At the r2SCAN+rVV10//rev-vdW-DF2 level, Rh(acac)3* → Rh(CH3C(O)CHC(CH2)O)(acac)2* + H* on NH-modified Rh(211) (NH coverage 5.6 nm⁻²) (1.78 nm² cell, acac: acetylacetonate) (remark: the same calculation in rev-vdW-DF2 missed its lab check on clean surfaces' barriers; any barrier to entering the layer is left out; the slab's lower magnetic state isn't used) shows an ETS relative to the gas-phase reactant of -1.10 eV.
According to optB88-vdW//rev-vdW-DF2, the reaction HCOOH* → HCOO* + H* on Ir(111) precovered with 1.9 (MeCp) per nm² (1.61 nm² cell) (remark: the same calculation in rev-vdW-DF2 missed its lab check on clean surfaces' barriers; any barrier to entering the layer is left out) has an ETS relative to the gas-phase reactant of -0.52 eV.
According to r2SCAN+rVV10//rev-vdW-DF2, Ru(acac)2(CO)2* → Ru(acac)(CO)2* + acac* (acac = acetylacetonate) on Ru(0001) with a preadsorbed CH3 layer of 5.0 per nm² (1.59 nm² cell, acac: acetylacetonate) (remark: the same calculation in rev-vdW-DF2 missed its lab check on clean surfaces' barriers; any barrier to entering the layer is left out) has an ETS relative to the gas-phase reactant of -0.49 eV.
At the RPBE//rev-vdW-DF2 level, the reaction MoO2Br2* → MoOBr2* + O* on Mo(321) precovered with 10.8 H per nm² (1.11 nm² cell) (remark: further bonds break past the saddle) shows an ETS relative to the gas-phase reactant of -2.16 eV and a ΔEa,app (covered − clean), with gas-phase reference states of 2.03 eV.